Within OFR2, BaCoSn3 (I4mm) (+2.4% shear strain between [110] and [001]) is found to have a DOS within ~0.2 eV of EF of 0.533 states/eV per atom.
Within HSE06, MoZn (I4/mmm) (-1% biaxial strain in the (100) plane) is found to have a DOS within ~0.2 eV of EF of 0.249 states/eV per atom, a ΔE vs. the undeformed cell of 3.136 meV per atom and a mean in-plane stress σ∥ (positive = tensile) of -3.446 GPa.
Within BEEF-vdW, 1T-Nb2CS2 (at 1.5 GPa) is found to have a DOS within ~0.2 eV of EF of 0.303 states/eV per atom.
Hg5S3SeTe (R3m) was studied in PBEsol (remark: doubtful), where its DOS within ~0.2 eV of EF equals 0.356 states/eV per atom.